DFT results

* CaPb2SnTe4 (P4/mmm), +1.2% biaxial strain in the (001) plane: PBEsol strain energy Es 3.549 meV per atom, average in-plane stress (tensile positive) 1.408 GPa
* Au₂Br₅I₃Tl₂ (P1), biaxially strained by +3% in the (001) plane, cell otherwise fixed: r2SCAN+rVV10 strain energy Es 5.473 meV per atom, average in-plane stress (tensile positive) 0.760 GPa
* gamma-indium monoselenide (R3m), biaxially strained by +2.4% in the (0001) plane, cell otherwise fixed: LDA strain energy Es 9.245 meV per atom, average in-plane stress (tensile positive) 2.077 GPa
* CuAu-ordered CuAlSe2 (P-4m2), -0.8% uniaxial strain along [110]: rVV10 strain energy Es 0.100 meV per atom, longitudinal stress in uniaxial tension (+) or compression (−) -0.184 GPa
* Al₂SSe₃Tl₂ (P3m1), under biaxial strain of -3% in the (0001) plane: WC strain energy Es 16.05 meV per atom, average in-plane stress (tensile positive) -3.938 GPa
* ferroelectric lithium niobate (R3c), under +3.6% shear between [0001] and [1-100]: MACE-MPA-0 (machine-learned potential) strain energy Es 1.539 meV per atom, tangential stress 1.247 GPa
* IrNaTe₂ (P6₃/mmc), under biaxial strain of +0.75% in the (0001) plane: LDA strain energy Es 1.054 meV per atom, average in-plane stress (tensile positive) 0.890 GPa
* anatase titanium dioxide, under biaxial strain of +2% in the (100) plane: r2SCAN strain energy Es 7.999 meV per atom, average in-plane stress (tensile positive) 5.601 GPa
* antiperovskite OSnSr₃, under biaxial strain of -2.4% in the (001) plane: N12 strain energy Es 11.61 meV per atom, average in-plane stress (tensile positive) -2.858 GPa
* Co₄NbSc (F-43m), under biaxial strain of +2% in the (110) plane: PET-OMat-S (machine-learned potential) strain energy Es 8.812 meV per atom, average in-plane stress (tensile positive) 5.097 GPa
* thortveitite-type lutetium pyrosilicate, biaxially strained by +3% in the (100) plane, cell otherwise fixed: PET-MAD-S 1.6 (machine-learned potential) strain energy Es 21.00 meV per atom, average in-plane stress (tensile positive) 8.560 GPa
* AlAs₂Ga₂InSb₂ (Cm), under uniaxial strain of -3% in the [001] direction: mBEEF strain energy Es 5.536 meV per atom, longitudinal stress in uniaxial tension (+) or compression (−) -2.384 GPa
* HP3-silicon disulfide, under biaxial strain of -1.6% in the (110) plane: r2SCAN strain energy Es 2.417 meV per atom, average in-plane stress (tensile positive) -1.034 GPa
* MgCdGe2As4 (I-4), -1% uniaxial strain along [100]: r2SCAN strain energy Es 0.450 meV per atom, longitudinal stress in uniaxial tension (+) or compression (−) -0.571 GPa
* CaCd₂Cs₂Se₄ (C2/m), under biaxial strain of -2% in the (010) plane: PET-OMAD-S (machine-learned potential) strain energy Es 3.604 meV per atom, average in-plane stress (tensile positive) -0.954 GPa
* Al₃As₆Ga₂In (P3m1), under biaxial strain of +1.5% in the (0001) plane: PET-OMAD-S+D3(BJ) (machine-learned potential) strain energy Es 4.747 meV per atom, average in-plane stress (tensile positive) 2.141 GPa
* As₂NiPdZn₂ (P-4m2), under uniaxial strain of -1.5% in the [100] direction: PET-OMat-S (machine-learned potential) strain energy Es 0.800 meV per atom, longitudinal stress in uniaxial tension (+) or compression (−) -1.020 GPa
* high-temperature tetragonal niobium oxyphosphate, under biaxial strain of +1.6% in the (100) plane: r2SCAN strain energy Es 4.461 meV per atom, average in-plane stress (tensile positive) 3.518 GPa
* Al₂AsGaP₂ (I-4m2), +4.5% [110] uniaxial strain, lateral dimensions fixed: GFN1-xTB (tight binding) strain energy Es 12.98 meV per atom, longitudinal stress in uniaxial tension (+) or compression (−) 4.129 GPa
* Al₃GaN₄ (P-4m2), under biaxial strain of -1% in the (100) plane: PET-OMat-S (machine-learned potential) strain energy Es 2.867 meV per atom, average in-plane stress (tensile positive) -4.273 GPa
* zinc oxide, under +2.25% shear between [0001] and [1-100]: PBEsol strain energy Es 0.678 meV per atom, tangential stress 0.794 GPa
* CaSb₄Sr (P-1), under biaxial strain of +1% in the (001) plane: HISS strain energy Es 1.592 meV per atom, average in-plane stress (tensile positive) 0.803 GPa
* At₅Cs₂Li₃ (C2/m), under biaxial strain of +1.2% in the (100) plane: optB88-vdW strain energy Es 0.702 meV per atom, average in-plane stress (tensile positive) 0.205 GPa
* bromellite (beryllium oxide), under biaxial strain of -1% in the (10-10) plane: LDA strain energy Es 2.211 meV per atom, average in-plane stress (tensile positive) -5.392 GPa
* Ga₃InPSb₃ (P3m1), under uniaxial strain of -2% in the [1-100] direction: HSE06 strain energy Es 2.812 meV per atom, longitudinal stress in uniaxial tension (+) or compression (−) -1.650 GPa
* calcium indate (Cmcm), biaxially strained by +1.5% in the (100) plane, cell otherwise fixed: PBEsol strain energy Es 6.117 meV per atom, average in-plane stress (tensile positive) 5.022 GPa
* CdZn2S2Se (C222), +1% biaxial strain in the (001) plane: Stillinger-Weber (force field) (remark: doubtful: it relaxed to a cell whose proportions differ from the given one's by over 8%) strain energy Es 1.627 meV per atom, average in-plane stress (tensile positive) 1.200 GPa
* Cu₂GeSTe₃Zn (Cm), +3.6% [010] uniaxial strain, lateral dimensions fixed: r2SCAN+rVV10 strain energy Es 10.21 meV per atom, longitudinal stress in uniaxial tension (+) or compression (−) 3.568 GPa
* indium phosphide, under biaxial strain of -0.75% in the (110) plane: r2SCAN strain energy Es 1.259 meV per atom, average in-plane stress (tensile positive) -1.028 GPa
* InO₄Rb₂Tl (P2/m), under biaxial strain of -1% in the (010) plane: TM strain energy Es 1.812 meV per atom, average in-plane stress (tensile positive) -1.597 GPa
* Ti2CGe MAX phase (P63/mmc), +1% biaxial strain in the (10-10) plane: MACE-MPA-0 (machine-learned potential) strain energy Es 2.317 meV per atom, average in-plane stress (tensile positive) 2.763 GPa
* CuAu-ordered AlGaN₂ (P-4m2), under +3.38% shear between [100] and [001]: r2SCAN-L strain energy Es 6.488 meV per atom, tangential stress 5.615 GPa